Computed values

amorphous Al₂O₃ surface bearing 7.2 OH groups per nm², ethanol adsorbed, supercell area of 1.11 nm² / rev-vdW-DF2//r2SCAN+rVV10 (remark: not checked against measurements; one patch of a glass that a learned potential made; the slab has a lower form) / molecular adsorption energy (negative if bound): -1.04 eV
methylated amorphous SiO2 (a model of SiOCH), with 2.8 Si-CH3 and 1.4 OH per nm², bis(ethylcyclopentadienyl)ruthenium adsorbed on a full inhibitor layer of butyl(dimethylamino)dimethylsilane (bound by SiMe2(nBu)(NMe2) + H* → SiC6H15* + C2H7N; 0.7 per nm²), 1.45 nm² cell / HSE06-D3(BJ)//r2SCAN+rVV10 (remark: not checked against measurements; one patch of a glass that a learned potential made; the slab may have a lower form) / molecular adsorption energy (negative if bound): -0.78 eV
clean Ru(0001), HfCl4 adsorbed on a full inhibitor layer of butylamine (bound by BuNH2 → C4H10N* + ½ H2; 2.5 per nm²), less one molecule per cell,, supercell area of 1.57 nm² / optB88-vdW//r2SCAN+rVV10 (remark: not checked against measurements) / molecular adsorption energy (negative if bound): -2.66 eV
clean Mo(110), tetrakis(dimethylamido)molybdenum adsorbed on a full inhibitor layer of aniline (bound by aniline → C6H6N* + ½ H2; 2.6 per nm²), less one molecule per cell,, supercell area of 1.54 nm² / rev-vdW-DF2//r2SCAN+rVV10 (remark: not checked against measurements; its electronic state is in doubt) / molecular adsorption energy (negative if bound): -0.84 eV
bare W(110), MoCl5 adsorbed on a full inhibitor layer of acetylacetone (enol) (bound by Hacac → C5H7O2* + ½ H2; 2.7 per nm²), less one molecule per cell,, 1.48 nm² cell / rev-vdW-DF2//r2SCAN+rVV10 (remark: not checked against measurements) / molecular adsorption energy (negative if bound): -6.14 eV
bare TiN(100), WF6 adsorbed on a full inhibitor layer of aniline (bound by aniline → C6H6N* + ½ H2; 4.5 per nm²), less one molecule per cell,, 1.78 nm² cell / r2SCAN+rVV10 (remark: not checked against measurements; it binds more strongly between the inhibitors; the adsorbed precursor is ionized, so this holds only at about one per cell) / molecular adsorption energy (negative if bound): -0.74 eV
amorphous HfO₂ surface bearing 6.7 OH groups per nm², bis(cyclopentadienyl)dimethylhafnium adsorbed on a full inhibitor layer of acetylacetone (enol) (bound by Hacac + OH* → C5H7O2* + H2O; 3.3 per nm²), less one molecule per cell,, supercell area of 1.19 nm² / ωB97M-V//r2SCAN+rVV10 (remark: not checked against measurements; one patch of a glass that a learned potential made) / molecular adsorption energy (negative if bound): -0.72 eV
β-Si₃N₄(0001) with a mixed termination of Si-H at 6.0 nm⁻² and NH at 6.0 nm⁻², aniline adsorbed, supercell area of 1.50 nm² / HSE06-D3(BJ)//r2SCAN+rVV10 (remark: not checked against measurements) / molecular adsorption energy (negative if bound): -0.75 eV
clean Cu(111), methoxo(methyl)bis(methylcyclopentadienyl)hafnium adsorbed, supercell area of 1.48 nm² / rev-vdW-DF2//r2SCAN+rVV10 (remark: this method missed its lab check on desorption) / molecular adsorption energy (negative if bound): -0.87 eV